cadmium metaphosphate (CdP₂O₆) [I-4] / DFT-r2SCAN / crystal density 2.67 g/cm³ / energy relative to competing phases 78 meV atom⁻¹ / atomization energy per atom 4.86 eV atom⁻¹; vs lab value: CdP2O6 (orthorhombic, P212121): density = 3.88 g/cm³ (X-ray diffraction)
Ir₂BeSi [Fm-3m] / DFT-PBE / crystal density 14.51 g/cm³ / energy relative to competing phases -24 meV atom⁻¹ / atomization energy per atom 6.38 eV atom⁻¹ / DOS at the Fermi level 0.30 per eV per atom
PbCd₂F₆ [P-31m] / r²SCAN+rVV10 / crystal density 6.14 g/cm³ / energy relative to competing phases 85 meV atom⁻¹ / atomization energy per atom 3.70 eV atom⁻¹
Zr₃Mn₃AlAs₂ [P-62m] / DFT-r2SCAN / crystal density 6.68 g/cm³ / atomization energy per atom 4.79 eV atom⁻¹ / DOS at the Fermi level 0.341 per eV per atom
ScIr4In4 [R-3m] / DFT-r2SCAN / crystal density 12.90 g/cm³ / atomization energy per atom 5.12 eV atom⁻¹ / DOS at the Fermi level 0.343 per eV per atom
VCr3B4 [Cm] / DFT-r2SCAN / crystal density 6.16 g/cm³ / energy relative to competing phases 4 meV atom⁻¹ / atomization energy per atom 5.53 eV atom⁻¹ / DOS at the Fermi level 0.52 per eV per atom
YbGaGeH [P3m1] / DFT-r2SCAN / crystal density 7.91 g/cm³ / energy relative to competing phases 18 meV atom⁻¹ / atomization energy per atom 3.30 eV atom⁻¹ / DOS at the Fermi level 0.07 per eV per atom
KBi2Te4 [R-3m] / DFT-r2SCAN / crystal density 6.33 g/cm³ / atomization energy per atom 2.49 eV atom⁻¹ / DOS at the Fermi level 0.75 per eV per atom
ZnIn2Ga2O7 [P63/mmc] / DFT-r2SCAN / crystal density 6.31 g/cm³ / atomization energy per atom 4.42 eV atom⁻¹ / DOS at the Fermi level 0.09 per eV per atom
LaMg₂Ni [Cmcm] / DFT-r2SCAN / crystal density 4.58 g/cm³ / energy relative to competing phases -14 meV atom⁻¹ / atomization energy per atom 3.21 eV atom⁻¹ / DOS at the Fermi level 0.61 per eV per atom
ZrRh₂Te [P4/nmm] / DFT-PBE / crystal density 8.15 g/cm³ / energy relative to competing phases 244 meV atom⁻¹ / atomization energy per atom 5.50 eV atom⁻¹ / DOS at the Fermi level 0.88 per eV per atom
Cu₁₁Sb₃ [Amm2] / DFT-r2SCAN / crystal density 9.04 g/cm³ / energy relative to competing phases 86 meV atom⁻¹ / atomization energy per atom 3.52 eV atom⁻¹ / DOS at the Fermi level 0.21 per eV per atom